First-principles data

At the r2SCAN+rVV10 with HSE06 band edges level, P63/mmc Cr2AlC(0001) on I4/mmm SnF4(001) (remark: this method failed a lab check: a barrier's change between two metals on one substrate) shows a ΦBn of 0.0603 eV and a ΦBp of 5.48 eV.
At the r2SCAN+rVV10 level, orthorhombic Ag₃Sn(001) covered by orthorhombic BaPd(010) shows a W_sep of 1.53 J m⁻², a shortest interatomic distance across the interface of 2.72 Å and a ΔΦ (BaPd relative to Ag₃Sn) of -2.23 eV.
At the r2SCAN level, Al₂O₃ with a CdW overlayer (remark: a learned potential made the glass) shows a workfunction of the detached gate metal of 3.88 eV and an unrelaxed work of adhesion of 0.662 J m⁻².
According to r2SCAN+rVV10 with HSE06 band edges, cubic YAg(100) on top of orthorhombic LaOS(110) (remark: this method failed a lab check: a barrier's change between two metals on one substrate) has a ΦBn of 0.687 eV and a ΦBp of 1.83 eV.
At the r2SCAN+rVV10 with HSE06 band edges level, orthorhombic YF₃(010) deposited on orthorhombic P(010) shows a ΔEv (YF₃ relative to P) of -6.00 eV and a ΔEc (YF₃ relative to P) of 3.92 eV.
At the r2SCAN+rVV10 level, Fm-3m Al(110) on Pnma LaYO3(100), fit 2 (remark: this method failed a lab check: work of separation) shows a W_sep of 1.32 J m⁻².
At the r2SCAN+rVV10 level, monoclinic MgWO₄(010) covered by tetragonal InGaSb₂(100) [zincblende (110)] shows a W_sep of 0.259 J m⁻², a shortest interatomic distance across the interface of 3.00 Å and a dipole-induced potential shift at the interface of -0.121 eV.
At the r2SCAN level, CaBi₂ (space group Cmcm, No. 63) shows an adhesion energy per unit area on MgO(001) from r2SCAN DFT of 0.21 J m⁻², a MgO(001) interface energy σ_int from r2SCAN DFT of 1.24 J m⁻² and a wetting ratio on MgO(001) (r2SCAN) of 0.30.
According to r2SCAN+rVV10, P4/mmm K2PtCl4(111) on P42/mnm SnO2(100) has a W_sep of 0.403 J m⁻², a shortest interatomic distance across the interface of 2.67 Å and a dipole-induced potential shift at the interface of -0.828 eV.
At the r2SCAN level, HfO₂ with a CoSn overlayer (remark: a learned potential made the glass) shows a workfunction of the detached gate metal of 4.36 eV and an unrelaxed work of adhesion of 0.429 J m⁻².
According to r2SCAN+rVV10, P-3m1 SnS2(0001) on F-43m AlSb(110) has a W_sep of 0.0234 J m⁻², a shortest interatomic distance across the interface of 2.43 Å and a dipole-induced potential shift at the interface of 0.615 eV.
At the r2SCAN+rVV10 with HSE06 band edges level, a vertical MoₓW₁₋ₓS₂ (x = 0.25)/PtTeS heterostructure of monolayers shows a ΔEc (Mo₀.₂₅W₀.₇₅S₂ relative to PtTeS) of 1.28 eV.